DFT results

crystal & system & theory & remark & O-N bond length [Å] & highest harmonic wavenumber of the defect's atoms, with the host held [cm-1] & Bader charge of that O [e] & Bader charge of that N [e] \\
\hline
N on O's site in amorphous In-Ga oxide (In:Ga = 1:2) & charge +1, as N bonded to an O, with O bonded to Ga at 1.90 Å, Ga at 2.03 Å, and N bonded to Ga at 1.87 Å, In at 2.26 Å, In at 2.31 Å & r²SCAN & a learned potential made the glass & 1.550 & 746 & -0.94 & -0.89 \\
N on O's site in amorphous InGaZnO4 of low density (4.75 g/cm³) & charge +1, as N bonded to an O, with O bonded to In at 2.19 Å, In at 2.20 Å, and N bonded to Ga at 1.92 Å, In at 2.22 Å, In at 2.28 Å & r²SCAN & a learned potential made the glass; the holes would rather be in the valence band & 1.570 & 727 & -0.87 & -0.92 \\
N on O's site in amorphous In-Ga oxide (In:Ga = 2:1) & charge +1, as N bonded to an O, with O bonded to Ga at 2.00 Å, In at 2.18 Å, and N bonded to Ga at 1.91 Å, Ga at 1.98 Å, In at 2.13 Å & r²SCAN & a learned potential made the glass & 1.526 & 840 & -0.86 & -0.96 \\